Simulation summary

RbNa2NiO2 (space group I4/mmm) by r2SCAN+rVV10 => maximum atom-resolved spin moment 0.783 Bohr magnetons
alpha-Ga2O3 (space group R-3c), Re substituting for Ga, 1 in 16 by r2SCAN (remark: doubtful: differences from other cells or methods may come from unequal k-meshes, smearings or other settings) => maximum atom-resolved spin moment 1.274 Bohr magnetons
Ra2ScPtO6 (space group Fm-3m), substitutional Ir impurity at the Pt site, 1 in 4 by HSE06 => maximum atom-resolved spin moment 1.351 Bohr magnetons
PuOF (100) (space group P4/nmm), 3.9 Å film by r2SCAN => maximum atom-resolved spin moment 4.955 Bohr magnetons
YFeF6 (space group C2/m), sheet, 1 layer by rVV10 => maximum atom-resolved spin moment 4.059 Bohr magnetons
Sn2NiF6 (10-10) (space group P-3), 5.1 Å film by HSE06 => maximum atom-resolved spin moment 1.792 Bohr magnetons
InCdTiCl6 (11-20) (space group P312), 13.2 Å film by HSE06 => maximum atom-resolved spin moment 0.870 Bohr magnetons
Sr2FeO3 (space group Immm), (010) surface, 7.6 Å film by r2SCAN+rVV10 => maximum atom-resolved spin moment 3.410 Bohr magnetons
CoPt2Ni2 (space group R3m) by HSE06 (remark: doubtful: the cells may be in different spin or electronic states, so their differences needn't come from the stated change) => maximum atom-resolved spin moment 2.211 Bohr magnetons
Sr2FeNbO6 (space group P21/c), neutral Sr-on-Nb antisite, 40-atom cell by HSE12 (remark: not the ground state; doubtful) => maximum atom-resolved spin moment 4.188 Bohr magnetons
CsCaMnCl6 (space group C2) by SCAN => maximum atom-resolved spin moment 3.785 Bohr magnetons
FeAsO4 (100) (space group Pmn21), 5.8 Å film by r2SCAN (remark: not the ground state) => maximum atom-resolved spin moment 4.098 Bohr magnetons
BaMnWO6 (11-20) (space group P312), 10.2 Å film by TASK => maximum atom-resolved spin moment 3.072 Bohr magnetons
Fr2NaFeCl6 (space group Fm-3m) by r2SCAN => maximum atom-resolved spin moment 4.073 Bohr magnetons
La3Cr2N6 (space group I4/mmm) by PBEsol (remark: doubtful) => maximum atom-resolved spin moment 0.000 Bohr magnetons, spin polarization near EF 19.28 %
Ni3Sb4O6F6 (space group I-43m) by r2SCAN+rVV10 (remark: not the ground state) => maximum atom-resolved spin moment 1.760 Bohr magnetons